Computed values

Q: What does r2SCAN+rVV10 give for MoF6 adsorbed on a full inhibitor layer of (dimethylamino)trimethylsilane (bound by SiMe3(NMe2) + H* → SiC3H9* + C2H7N; 2.8 per nm²) on a-SiO2 (4.1 OH/nm²) (surface cell area 1.45 nm²) (remark: one patch of a glass that a learned potential made; the slab has a lower form)?
A: The shortest distance from the molecule's F to an inhibitor's H is 2.56 Å, the height of the precursor's Mo above the undisturbed layer's top heavy atom is 1.1 Å and the net Bader charge of the adsorbed molecule is -0.06 e.

Task: estimate the r2SCAN+rVV10 result for MoOF4 adsorbed on a full inhibitor layer of acetylacetone (enol) (bound by Hacac → C5H7O2* + ½ H2; 3.4 per nm²) on bare TiN(100) (1.78 nm² cell) (remark: its electronic state is in doubt; the adsorbed precursor is ionized, so this holds only at about one per cell).
Answer: shortest distance from the molecule's F to an inhibitor's H 2.15 Å, height of the precursor's Mo above the undisturbed layer's top heavy atom 2.6 Å and net Bader charge of the adsorbed molecule -0.90 e